{"compound": "Sn3SiS4Te4", "space_group": "P1", "method": "HSE06+D3(BJ)", "remark": "doubtful: it includes the strain energy of another functional's geometry", "ΔE_mix vs. P21/c SiSTe and P21/c SnSTe [meV/atom]": -2.706}